(0001) face of beta-Si3N4 carrying 6.0 OH and 6.0 NH groups per square nanometer, etch step (*N)2(*NH)Si(OH) + HF(g) → (*N)(*NH)SiF(OH) + *NH (HF breaking the Si-N back bond (to *N)), 1.50 nm² cell by transition-state theory on HSE06-D3(BJ)//r²SCAN+rVV10 (remark: r2SCAN+rVV10 missed its lab check on barriers; the surface is metastable, as it has a lower form) -> log₁₀[r(1 Torr, 25 °C)/s⁻¹] for reaction from the gas phase (r per free site) -12.6, log₁₀[r(1 Torr, 250 °C)/s⁻¹] for reaction from the gas phase (r per free site) -6.3, log₁₀[r(1 Torr, 600 °C)/s⁻¹] for reaction from the gas phase (r per free site) -2.8, log10 of the rate constant in s⁻¹ for reaction from the adsorbed state at 25 °C -9.9, log10 of the rate constant in s⁻¹ for reaction from the adsorbed state at 250 °C -0.5, log10 of the rate constant in s⁻¹ for reaction from the adsorbed state at 600 °C 4.4